Crystal, Space group, System, Functional, Remark, Pair association energy (negative favors association) [eV]
CoRh7Al8, I4/mmm, close pair, HSE, doubtful: it includes the strain energy of another functional's geometry, -0.034
intermetallic Ti4RuIr7Al4, Amm2, intermediate pair configuration, HSE, doubtful: it includes the strain energy of another functional's geometry, 0.028
Hg7ZnAsTe7, Cm, intermediate pair configuration, GAM, doubtful: it includes the strain energy of another functional's geometry, 0.146
gallium copper telluride (Ga7CuTe9), P1, intermediate pair configuration, GGA-PBEsol, "doubtful: the cells may differ in a second way, such as a distortion that only some of them made, so their differences needn't come from the stated change", -1.126
intermetallic Ti9In2Pd16, C2/m, far configuration, HSE, doubtful: it includes the strain energy of another functional's geometry, 0.176
Rb3K3Pd3SiC5, P31m, two dopants in close proximity, PET-OMat-S (machine-learned potential), -, -0.699
Sr2Cd11C13N26, P-1, far configuration, CHGNet 0.3.0+D3(BJ) (machine-learned potential), -, -0.054
manganese indium cobalt silicide (Mn4InCo7Si4), Amm2, intermediate pair configuration, PET-OMat-S (machine-learned potential), -, -0.387
scandium copper gallium silicide (ScCu5Ga6Si), P1, intermediate pair configuration, GGA-PBEsol, doubtful: the reference from which the result counts may be unsound, -0.061
Ga3B15P16O2, P3, far configuration, r²SCAN, "doubtful: the cells may differ in a second way, such as a distortion that only some of them made, so their differences needn't come from the stated change", -1.473
intermetallic Ti11PdIr4, Cc, far configuration, HSE, doubtful: it includes the strain energy of another functional's geometry, 0.218
intermetallic W4NiIr5Co6, Pmm2, intermediate pair configuration, MACE-MPA-0 (machine-learned potential), -, -0.009
In7HgP4As4, P1, far pair, HSE, doubtful: it includes the strain energy of another functional's geometry, -0.047
intermetallic Ta7PbW8, Amm2, intermediate pair configuration, PET-OMat-S (machine-learned potential), -, 0.023
Mg25Sn2Te27, R3m, far pair, GGA-PBEsol, -, -0.045
intermetallic Ti7VMo4Co4, Fd-3m, far configuration, HSE, doubtful: it includes the strain energy of another functional's geometry, 0.285
InSn5O3F3Br3, P1, two dopants in close proximity, GGA-PBEsol, -, -0.454
Ca2In4O7N, Cm, two dopants in close proximity, r²SCAN, doubtful: it includes the strain energy of another functional's geometry, -0.982
AuSi7C8, P1, middle pair, PET-OMat-S (machine-learned potential), -, -0.364
intermetallic YZr5Ti6Ir6, P-1, far configuration, GGA-PBEsol, "doubtful: the cell, or its vacuum, may be too small for this result", 0.006
Pb6Sn2Se2AsTe5, Cm, far pair, GGA-PBEsol, doubtful, -0.108
Zr7TaAu2C4As2, P3m1, intermediate pair configuration, OFR2, doubtful: it includes the strain energy of another functional's geometry, 0.029
Mg2Zn4S5N, Cm, two dopants in close proximity, BEEF-vdW, doubtful: it includes the strain energy of another functional's geometry, 0.008
Mg2Zn5FeSe4Te4, P3m1, far configuration, r²SCAN, "doubtful: the cells may differ in a second way, such as a distortion that only some of them made, so their differences needn't come from the stated change", -0.103
Ga7AlSiAs7, P1, far configuration, GGA-PBEsol, "doubtful: the cells may differ in a second way, such as a distortion that only some of them made, so their differences needn't come from the stated change", 0.163
tantalum copper nitride (Ta8CuN9), R3m, intermediate pair configuration, HSE, doubtful: it includes the strain energy of another functional's geometry, 0.425
intermetallic La6Sc3CoPt5, C2/m, far configuration, HSE, doubtful: it includes the strain energy of another functional's geometry, 0.001
intermetallic Mg10NiRh7Bi2, I4/mmm, two dopants in close proximity, PET-MAD-S 1.6 (machine-learned potential), -, 0.066
Ga15Al9Se12P2S10, Cm, close pair, PET-OMat-S+D3(BJ) (machine-learned potential), -, -0.697
rhodium bismuth phosphide (Rh9BiP5), P2, far configuration, HSE, doubtful: it includes the strain energy of another functional's geometry, 0.341
Ti3Sn6S6P2Se10, Cm, middle pair, r2SCAN+D3(BJ), doubtful: it includes the strain energy of another functional's geometry, -0.173
Cs4In2SeCl9, Cm, two dopants in close proximity, HSE, doubtful: it includes the strain energy of another functional's geometry, -2.913